First-principles data

In8P5Sb3 (Pm), neutral P-on-Sb antisite (site 2 of 3), 32-atom cell, from the pure elements | DFT-LDA (remark: doubtful: it includes the strain energy of another functional's geometry) | formation energy E<sub>f</sub> -0.18 eV